Crystal & Space group & System & lab value & Theory & Remark & Surface energy σ [J m⁻²] \\
\hline
ZrTaC2 & P4/mmm & (110) surface, 4.6 Å film & - & DFT-PBE & - & 1.64 \\
Cu2O & Pn-3m & (111) surface, 7.3 Å film & - & PBE+U & - & 0.84 \\
cadmium oxide CdO & Fm3̄m, cubic & (110) face, 5.0 Å film & CdO (Fm-3m): mean surface energy 0.5 J/m² (rough surface enthalpy from heat of dissolution of powder, heat of solution calorimetry) & r²SCAN+rVV10 & doubtful: it includes the strain energy of another functional's geometry & 1.76 \\
rock-salt PbSe & - & (001) face, 9.3 Å film & - & PET-MAD-S 1.6 (machine-learned potential) & - & 0.31 \\
titanium platinum silicide TiPtSi₂ & Pmn2₁, orthorhombic & (100) face, 4.0 Å film & - & DFT-PBE & - & 1.12 \\
hafnium tantalum carbide HfTa₂C₃ & I4/mmm, tetragonal & (001) face, 20.2 Å film & - & r²SCAN+SOC & - & 1.75 \\
CdHgSe2 & P3m1 & (11-20) surface, 6.5 Å film & - & PET-OMAD-S (machine-learned potential) & - & 0.25 \\
pyrite-type NiS₂ & Pa3̄, cubic & (001) face, 8.3 Å film & - & PET-OMat-S (machine-learned potential) & - & 0.23 \\
Cu & Fm3̄m, cubic & (111) face, 22.7 Å film & Cu (Fm-3m): mean surface energy 1.7 J/m² (approximate, solid-vapour) & PBE+D3 & doubtful: it includes the strain energy of another functional's geometry & 2.17 \\
InBi & F-43m & (110) surface, 7.1 Å film & - & DFT-PBEsol & - & 0.34 \\
Mg3ZnS4 & R-3m & (11-20) surface, 3.6 Å film & - & PBEsol+D3 & doubtful: it includes the strain energy of another functional's geometry & 0.77 \\
sodium lithium sulfide Na₃LiS₄ & P6̄m2, hexagonal & (112̄0) face, 6.5 Å film & - & PBE+D3(BJ) & doubtful: it includes the strain energy of another functional's geometry & 0.56 \\
thortveitite-type Cd₂As₂O₇ & C2/m, monoclinic & (110) face, 5.5 Å film & - & DFT-PBE & doubtful: it includes the strain energy of another functional's geometry & 0.58 \\
rutile-type MoO₂ & - & (001) face, 5.4 Å film & - & DFT-PBEsol & - & 1.40 \\
B1 PbS & - & (001) face, 12.1 Å film & - & CHGNet 0.3.0 (machine-learned potential) & - & 0.10 \\
CuS & Cmcm & (001) surface, 5.3 Å film & - & DFT (LDA) & - & 0.50 \\
SiO₂ & Pna2₁, orthorhombic & (010) face, 10.6 Å film & SiO2 (amorphous): mean surface energy 0.27 J/m² (surface enthalpy) & MACE-MPA-0+D3(BJ) (machine-learned potential) & - & 2.03 \\
nickel silicide NiSi₂ & Fm3̄m, cubic & (111) face, 6.2 Å film & - & SevenNet-0 (machine-learned potential) & - & 0.82 \\
lautite (CuAsS) & Pnma & (100) surface, 16.9 Å film & - & PET-OMAD-S (machine-learned potential) & - & 0.43 \\
TiNb2CN2 & P-3m1 & (10-10) surface, 5.4 Å film & - & DFT-PBE & - & 2.29 \\
orthorhombic ZnSiN2 & Pna21 & (010) surface, 6.3 Å film & - & PBE+D3(BJ) & doubtful: it includes the strain energy of another functional's geometry & 2.51 \\
titanium niobium oxide TiNbO₄ & I4̄m2, tetragonal & (100) face, 7.8 Å film & - & WC & doubtful: it includes the strain energy of another functional's geometry & 0.71 \\
intermetallic TaW₃ & Cmmm, orthorhombic & (010) face, 6.8 Å film & - & rev-vdW-DF2 & doubtful: it includes the strain energy of another functional's geometry & 3.49 \\
KCdSb & P4/nmm & (100) surface, 19.2 Å film & - & DFT-PBEsol & - & 0.36 \\